DFT results

PtCoGeSi (Pmn21) by PBEsol (remark: doubtful: it includes the strain energy of another functional's geometry) -> energy of formation -0.51 eV/atom
monoclinic Hg6SSe5 (Cm) by PBE -> energy of formation -0.19 eV/atom
tetragonal TiZrMg2O6 (I4mm) by PBEsol -> energy of formation -2.85 eV/atom
orthorhombic Ga4PAs3 (Amm2) by PBE -> energy of formation -0.36 eV/atom
MgCdPb2O4 (Pm) by PBEsol (remark: doubtful: it includes the strain energy of another functional's geometry) -> energy of formation -1.37 eV/atom
CuPt-ordered AlInP2 (R3m) by PBEsol -> energy of formation -0.37 eV/atom
trigonal W2Nb2SSe7 (P3m1) by PBE (remark: doubtful: it includes the strain energy of another functional's geometry) -> energy of formation -0.70 eV/atom
cubic Ga2LiAu (Fm-3m) by MS2 (remark: doubtful: it includes the strain energy of another functional's geometry) -> energy of formation -0.34 eV/atom